{"formula": "GdCuSTe", "sg": "R-3m, #166", "case": "-0.5% strain applied along the [0001] axis", "xc": "PBEsol", "magnetic moment [μB per atom]": 1.75}
{"formula": "ordered MnS0.5Se0.5", "sg": "I41/amd, #141", "case": "cell parameters taken from Mg2SSe", "xc": "TM", "magnetic moment [μB per atom]": 2.41}
{"formula": "TiTaO4", "sg": "I-4m2, #119", "xc": "LDA", "magnetic moment [μB per atom]": 0.12}
{"formula": "FeCo3Zn4", "sg": "P4/mmm", "case": "+1.5% biaxial strain in the (001) plane", "xc": "PBEsol", "magnetic moment [μB per atom]": 0.66}